DFT results

1. AlPa2GeTe2 (space group P-4m2): r2SCAN theoretical density 8.79 g/cm^3, signed distance to the hull of all other phases (positive above) 109 meV per atom, energy of cohesion 4.79 eV/atom, DOS(E_F) 0.27 per eV per atom
2. BaLa5In2 (space group P4/mmm): r²SCAN+rVV10 theoretical density 6.62 g/cm^3, signed distance to the hull of all other phases (positive above) 68 meV per atom, energy of cohesion 3.91 eV/atom, DOS(E_F) 1.05 per eV per atom
3. Ba4Cu2O7 (space group C2/m): r2SCAN theoretical density 6.29 g/cm^3, energy of cohesion 4.81 eV/atom, DOS(E_F) 0.255 per eV per atom
4. Ce4B2C3N (space group Amm2): r²SCAN+rVV10 theoretical density 7.13 g/cm^3, signed distance to the hull of all other phases (positive above) 51 meV per atom, energy of cohesion 6.49 eV/atom, DOS(E_F) 0.35 per eV per atom
5. TaW6Mo2As (space group P4/nmm): r2SCAN theoretical density 15.97 g/cm^3, energy of cohesion 7.06 eV/atom, DOS(E_F) 0.381 per eV per atom
6. Cu4Zn2Sc2S7 (space group R3m): PBEsol theoretical density 4.50 g/cm^3, DOS(E_F) 0.23 per eV per atom
7. PrBiOSe2 (space group P4/nmm): r²SCAN+rVV10 theoretical density 7.07 g/cm^3, signed distance to the hull of all other phases (positive above) 10 meV per atom
8. NaGdO2 (space group I41/amd): r2SCAN theoretical density 6.22 g/cm^3, signed distance to the hull of all other phases (positive above) -117 meV per atom, energy of cohesion 5.65 eV/atom
9. La2O2Se (space group P-3m1): r²SCAN+rVV10 theoretical density 6.27 g/cm^3, signed distance to the hull of all other phases (positive above) -113 meV per atom, energy of cohesion 6.79 eV/atom
10. Li2MgCl4 (space group Imma): r²SCAN+rVV10 theoretical density 2.16 g/cm^3, signed distance to the hull of all other phases (positive above) -1 meV per atom, energy of cohesion 3.64 eV/atom
11. In2Zr4N5 (space group P-3m1): r2SCAN theoretical density 6.69 g/cm^3, signed distance to the hull of all other phases (positive above) 57 meV per atom, energy of cohesion 6.13 eV/atom, DOS(E_F) 0.22 per eV per atom
12. CsPt4P (space group P4/mmm): r2SCAN theoretical density 11.75 g/cm^3, signed distance to the hull of all other phases (positive above) 224 meV per atom, energy of cohesion 4.67 eV/atom, DOS(E_F) 0.20 per eV per atom